Simulation summary

Formula, Case, Functional, Remark, Result
cubic aluminum arsenide, "Al-on-As antisite defect (Al(As)), charge +4, atom: As with 5 Al at 2.47 to 2.64 Å, 2.6 Å from the defect", r²SCAN ΔSCF, "such values missed their lab check; one k-point can split like atoms by about 0.3 eV; less sure, as charge may have moved towards the hole", ΔBE(As 3d) vs. defect-free bulk 1.64 eV; final-state term of the As 3d CLS (referenced to the defect-free bulk) -0.18 eV
As-terminated In0.5Ga0.5As(001)/Al2O3 heterostructure, added As atom (bonded to 3 As at 2.46 to 2.48 Å; 8.1 Å into the In0.5Ga0.5As from the interface) at As on Ga's site with added H (charge +1; 8.8 Å into the In0.5Ga0.5As from the interface) in a stack, PBEsol ΔSCF on HSE06 geometries, atoms' shifts narrowly missed their lab check; one small model of the interface; the alloy is an ordered stand-in, "As 3d XPS peak shift towards higher binding energy from the mean peak position inside defect-free In0.5Ga0.5As 1.12 eV; arsenic 3d chemical shift excluding final-state screening, referred to the average photoemission line inside the In0.5Ga0.5As without the defect 1.14 eV; screening part of ΔBE(As 3d) vs. avg. BE inside defect-free In0.5Ga0.5As -0.02 eV"